Simulation summary

compound; case; method; remark; ΔBE(Hf 4f7/2) vs. the substrate peak [eV]
amorphous HfO2 with 6.7 OH per nm²; "surface Hf atom (bonded to 6 O, and to O of the adsorbate; 3.0 Å below the adsorbate-free surface's top heavy atom) beside intact adsorbed BuOH, coverage 0.84 per nm²"; PBEsol ΔSCF on r²SCAN+rVV10 geometries; "its lab check passed, but had no case like this; one small patch, and a learned potential made the glass; less sure for a transition metal in a compound"; 0.39